PBEsol run on PbZnHg2S4 in No. 121 finished: cell volume per atom = 25.4 Å3/atom
HSE06+D3(BJ) run on AsF3 in Pna21, at 1.5 GPa finished: calculated minimum vertical band gap = 6.752 eV
PBEsol run on V4CN in C2/m (remark: without LO-TO splitting) finished: top zone-centre optical mode = 744 cm-1
r2SCAN+D3(BJ) run on BeMgCd2Te2Se2 in Cmm2 finished: mh* (harmonic average over directions) = 0.361 m_e, ΔE_mix vs. P-42m BeMgCd2Te4 and P-42m BeMgCd2Se4 = 20.27 meV per atom
r2SCAN run on LaAuZnAs2 in P3m1 finished: lowest zone-centre optic mode frequency (negative when imaginary) = 46.81 cm-1
RS-DDH run on TlO3Cl in No. 160 finished: calculated minimum vertical band gap = 6.660 eV
HSE06 run on In4NAs2Sb in No. 82 finished: cell volume per atom = 25.9 Å3/atom
HSE06 run on Al6As5Sb in P3m1, +3% biaxial strain in the (0001) plane, other dimensions held finished: calculated minimum vertical band gap = 1.306 eV
HSE06 run on Ta4Nb7Mo in No. 139 finished: cell volume per atom = 17.7 Å3/atom
MACE-MPA-0 (machine-learned potential) run on LaSiGe in No. 191 (remark: without LO-TO splitting) finished: top zone-centre optical mode = 251 cm-1
PBEsol run on Sn2Ge3 in No. 44 finished: cell volume per atom = 27.5 Å3/atom
PET-MAD-S 1.6 (machine-learned potential) run on Ge3Si in Pmma, -3% biaxial strain in the (010) plane finished: cell volume per atom = 21.2 Å3/atom
HISS run on SrCuAgGeS3Se in No. 1 finished: cell volume per atom = 22.3 Å3/atom
DD-r2SCANH run on N2S3O in No. 9, at a pressure of 2 GPa finished: calculated VBM–CBM gap = 3.79 eV
PET-MAD-S 1.6 (machine-learned potential) run on Rb2KTlI4 in P2/m finished: Voigt–Reuss–Hill shear modulus = 6.12 GPa, isotropic Young's modulus in the Voigt–Reuss–Hill (VRH) scheme = 15.60 GPa, isotropic Poisson ratio (VRH) = 0.276, longitudinal sound velocity vl (polycrystalline) = 2.209 km/s, transverse wave speed cT in a polycrystalline solid = 1.229 km/s, Debye characteristic temperature from elastic data = 112.7 K
MACE-MPA-0 (machine-learned potential) run on wolframite-type GaTaO4 in P2/c, +0.5% uniaxial strain along [100] finished: E(ε) − E(0) = 0.170 meV per atom, uniaxial stress σ (positive in tension) = 0.989 GPa
r2SCAN run on Rb2AuCuTe2 in No. 12 finished: mh* (harmonic average over directions) = 0.397 m_e
r2SCAN run on SrAgIn2 in No. 160 finished: ab-plane ρ × λ = 17.06 10⁻¹⁶ Ω m², ρλ product along [001] = 22.18 10⁻¹⁶ Ω m²
HISS run on zinc metaborate in No. 15 finished: calculated VBM–CBM gap = 7.74 eV
PBEsol run on YNbSe4 in No. 15 finished: cell volume per atom = 23.9 Å3/atom
PET-OMAD-S (machine-learned potential) run on InGaBAlP4 in Pm finished: lowest zone-centre optic mode frequency (negative when imaginary) = 55.83 cm-1
r2SCAN run on SrTiPt2Al in No. 119 finished: electronic DOS in a window of about ±0.2 eV centered on the Fermi energy = 0.963 states/eV per atom
optB86b-vdW run on Fe4Pt4AlGa in P2/m (remark: doubtful: it includes the strain energy of another functional's geometry) finished: ΔE_mix vs. C2/m Fe2Pt2Al and C2/m Fe2Pt2Ga = -1.301 meV per atom
r2SCAN+D3(BJ)+SOC run on WVRu6 in No. 187 finished: cell volume per atom = 13.6 Å3/atom